Crystal, Symmetry, System, Method, Remark, Result
CoPt2Cu(11-20) surface, R3m, 4.0 Å thick film, EAM (force field), -, surface energy 2.5 J/m²
Zn2WO4(001) surface, C2/c, 4.3 Å thick film, SOGGA, "doubtful: the cells may differ in a second way, such as a distortion that only some of them made, so their differences needn't come from the stated change", calculated electronic band gap 1.0 eV